DFT results

Q: What does DFT-PBEsol give for the (100) surface of LiBiSeTe (Pmn2_1) (6.7 Å thin film)?
A: The mean nearest-neighbour distance is 2.776 angstrom, the film thickness t from the outermost nuclear positions is 4.741 angstrom and the minimum nearest-neighbour distance is 2.530 angstrom.

Task: estimate the DFT-PBEsol result for the (100) surface of AgCu2Sn2 (C2/m) (7.7 Å thin film).
Answer: mean nearest-neighbour distance 2.702 angstrom, film thickness t from the outermost nuclear positions 6.494 angstrom and minimum nearest-neighbour distance 2.649 angstrom

Q: What does PBE+D3(BJ) give for a sheet of WSSe (R3m) (1 layer)?
A: The mean nearest-neighbour distance is 2.455 angstrom, the out-of-plane distance between the outermost atoms is 3.261 angstrom and the lattice parameter along the a axis is 3.221 angstrom.

Q: What does DFT-PBEsol give for the (010) surface of RuWO5 (Amm2) (3.9 Å thin film)?
A: The mean nearest-neighbour distance is 1.857 angstrom, the film thickness t from the outermost nuclear positions is 3.092 angstrom and the minimum nearest-neighbour distance is 1.789 angstrom.

Task: estimate the DFT-PBE result for a sheet of Ge6TeS5.
Answer: mean nearest-neighbour distance 2.451 angstrom, out-of-plane distance between the outermost atoms 2.850 angstrom, lattice parameter along the a axis 5.926 angstrom, lattice constant b 8.701 angstrom, mean Te–neighbor distance (3 nearest neighbors) 2.802 angstrom and mean S–neighbor distance (3 nearest neighbors) 2.454 angstrom

Task: estimate the DFT (LDA) result for the (010) surface of gold monoselenide (C2/m) (3.7 Å thin film).
Answer: mean nearest-neighbour distance 2.417 angstrom, film thickness t from the outermost nuclear positions 3.253 angstrom and minimum nearest-neighbour distance 2.415 angstrom

Task: estimate the PBE+D3(BJ) result for a sheet of Sn3ZnO4 (Amm2) (1L).
Answer: mean nearest-neighbour distance 2.106 angstrom, out-of-plane distance between the outermost atoms 2.406 angstrom, lattice parameter along the a axis 4.056 angstrom and lattice constant b 7.329 angstrom

Q: What does DFT-PBEsol give for a (100) film of ordered W0.4Mo0.6 (approximately 13 Å thick, {211} in cubic notation, with niobium replacing the outermost molybdenum)?
A: The mean nearest-neighbour distance is 2.661 angstrom, the out-of-plane distance between the outermost atoms is 11.38 angstrom and the nearest-neighbor distance between a substituted site and the rest of the film is 2.594 angstrom.

Task: estimate the PBE+D3(BJ) result for a sheet of ordered In0.5Ga0.5Se (P6_3mc) (layer count 3).
Answer: mean nearest-neighbour distance 2.572 angstrom, out-of-plane distance between the outermost atoms 21.55 angstrom and average interlayer spacing 8.209 angstrom

Task: estimate the DFT-PBEsol result for the (100) surface of ZrPtGe2 (Pmn21) (4.1 Å film).
Answer: mean nearest-neighbour distance 2.628 angstrom, film thickness t from the outermost nuclear positions 2.906 angstrom and minimum nearest-neighbour distance 2.594 angstrom

Task: estimate the DFT-PBEsol result for the (11-20) surface of AlCu (R-3m) (6.9 Å thin film).
Answer: mean nearest-neighbour distance 2.530 angstrom, film thickness t from the outermost nuclear positions 5.637 angstrom and minimum nearest-neighbour distance 2.454 angstrom

Q: What does DFT-PBE give for the (0001) surface of hcp Rh (P63/mmc) (6.6 Å film)?
A: The mean nearest-neighbour distance is 2.675 angstrom, the film thickness t from the outermost nuclear positions is 4.327 angstrom and the minimum nearest-neighbour distance is 2.675 angstrom.

Task: estimate the DFT-PBE result for the (100) surface of Ga3AsSb2 (Imm2) (8.6 Å thin film).
Answer: mean nearest-neighbour distance 2.552 angstrom, film thickness t from the outermost nuclear positions 7.117 angstrom and minimum nearest-neighbour distance 2.470 angstrom

Task: estimate the DFT-PBEsol result for the (010) surface of disilicon dinitride oxide (Cmc2_1) (11.0 Å thin film).
Answer: mean nearest-neighbour distance 1.653 angstrom, film thickness t from the outermost nuclear positions 9.717 angstrom and minimum nearest-neighbour distance 1.608 angstrom

Q: What does DFT-PBE give for the (010) surface of Ta2VCN2 (Amm2) (9.0 Å film)?
A: The mean nearest-neighbour distance is 1.972 angstrom, the film thickness t from the outermost nuclear positions is 7.769 angstrom and the minimum nearest-neighbour distance is 1.868 angstrom.

Q: What does DFT-PBEsol give for the (0001) surface of Na (P63/mmc) (6.2 Å film) (remark: doubtful)?
A: The mean nearest-neighbour distance is 3.657 angstrom and the minimum nearest-neighbour distance is 3.657 angstrom.

Task: estimate the DFT-PBE result for the (100) surface of ordered W0.5Mo0.5Si2 (Cmmm) (9.1 Å thin film).
Answer: mean nearest-neighbour distance 2.541 angstrom, film thickness t from the outermost nuclear positions 6.884 angstrom and minimum nearest-neighbour distance 2.515 angstrom

Q: What does DFT-PBE give for the (11-20) surface of wurtzite ZnO (P63mc) (9.9 Å film)?
A: The mean nearest-neighbour distance is 1.947 angstrom, the film thickness t from the outermost nuclear positions is 8.222 angstrom and the minimum nearest-neighbour distance is 1.882 angstrom.

Q: What does DFT-PBE give for the (11-20) surface of K4BePAs (R3m) (11.3 Å thin film)?
A: The mean nearest-neighbour distance is 2.697 angstrom, the film thickness t from the outermost nuclear positions is 8.745 angstrom and the minimum nearest-neighbour distance is 1.991 angstrom.

Q: What does DFT-PBEsol give for the (11-20) surface of MgCdZn3S5 (R3m) (7.8 Å thin film)?
A: The mean nearest-neighbour distance is 2.305 angstrom, the film thickness t from the outermost nuclear positions is 6.661 angstrom and the minimum nearest-neighbour distance is 2.236 angstrom.

Q: What does DFT-PBEsol give for the (110) surface of FeCo2Pt (Pmmm) (6.3 Å thin film)?
A: The mean nearest-neighbour distance is 2.453 angstrom, the film thickness t from the outermost nuclear positions is 4.210 angstrom and the minimum nearest-neighbour distance is 2.354 angstrom.

Q: What does DFT-PBE give for the (100) surface of PbSi2Ge3 (I-4m2) (8.2 Å film)?
A: The mean nearest-neighbour distance is 2.535 angstrom, the film thickness t from the outermost nuclear positions is 6.543 angstrom and the minimum nearest-neighbour distance is 2.412 angstrom.

Q: What does PBE+D3(BJ) give for a sheet of ordered GaSe0.5S0.5 (R3m) (layer count 2)?
A: The mean nearest-neighbour distance is 2.419 angstrom, the out-of-plane distance between the outermost atoms is 12.57 angstrom and the average interlayer spacing is 7.826 angstrom.

Q: What does DFT-PBEsol give for the (100) surface of Hf4CN (Cmmm) (11.3 Å film)?
A: The mean nearest-neighbour distance is 2.214 angstrom, the film thickness t from the outermost nuclear positions is 10.24 angstrom and the minimum nearest-neighbour distance is 2.161 angstrom.

Q: What does DFT-r2SCAN give for the (100) surface of W2MoSi6 (C2/m) (15.6 Å thin film)?
A: The mean nearest-neighbour distance is 2.556 angstrom, the film thickness t from the outermost nuclear positions is 14.13 angstrom and the minimum nearest-neighbour distance is 2.501 angstrom.

Task: estimate the PBE+D3(BJ) result for a sheet of ordered AlTe0.5Se0.5 (R3m) (layer count 2).
Answer: mean nearest-neighbour distance 2.550 angstrom, out-of-plane distance between the outermost atoms 13.32 angstrom and average interlayer spacing 8.308 angstrom

Task: estimate the DFT-PBEsol result for the (0001) surface of Pb3Sn (P63/mmc) (11.3 Å film).
Answer: mean nearest-neighbour distance 3.280 angstrom, film thickness t from the outermost nuclear positions 8.283 angstrom and minimum nearest-neighbour distance 3.276 angstrom

Task: estimate the DFT-PBEsol result for the (11-20) surface of TaSnS2 (P6_3/mmc) (4.9 Å thin film).
Answer: mean nearest-neighbour distance 2.488 angstrom, film thickness t from the outermost nuclear positions 3.566 angstrom and minimum nearest-neighbour distance 2.358 angstrom

Q: What does DFT-PBEsol give for the (0001) surface of aluminum oxide (P3_121) (5.5 Å thin film)?
A: The mean nearest-neighbour distance is 1.697 angstrom, the film thickness t from the outermost nuclear positions is 3.929 angstrom and the minimum nearest-neighbour distance is 1.670 angstrom.

Q: What does DFT-PBEsol give for the (100) surface of CdZn4Se5 (I-4m2) (8.1 Å film)?
A: The mean nearest-neighbour distance is 2.418 angstrom, the film thickness t from the outermost nuclear positions is 6.617 angstrom and the minimum nearest-neighbour distance is 2.387 angstrom.

Task: estimate the DFT-PBEsol result for the (100) surface of ordered Zr0.5Ti0.5O2 (Pmn2_1) (7.8 Å thin film).
Answer: mean nearest-neighbour distance 1.849 angstrom, film thickness t from the outermost nuclear positions 6.211 angstrom and minimum nearest-neighbour distance 1.790 angstrom

Task: estimate the DFT-r2SCAN result for the (001) surface of NaCl-type aluminum arsenide (10.5 Å thin film).
Answer: mean nearest-neighbour distance 2.548 angstrom, film thickness t from the outermost nuclear positions 8.166 angstrom and minimum nearest-neighbour distance 2.516 angstrom